Simulation summary

1. COOH on the (111) surface of nickel: rev-vdW-DF2 minimum adsorbate–surface O–Ni distance 1.99 Å, minimum adsorbate–surface C–Ni distance 1.85 Å, longest O-C bond length in the adsorbate 1.34 Å, O–H bond distance in the adsorbate 0.98 Å
2. Hdmap adsorbed on Ni-terminated δ-Ni2Si(100) (axes b < a < c), Hdmap: 1-dimethylamino-2-propanol: rev-vdW-DF2 minimum adsorbate–surface O–Ni distance 2.08 Å, minimum adsorbate–surface N–Ni distance 2.07 Å, max. C-C bond length (adsorbate) 1.53 Å, C–O bond distance in the adsorbate 1.47 Å, longest C-N bond length in the adsorbate 1.49 Å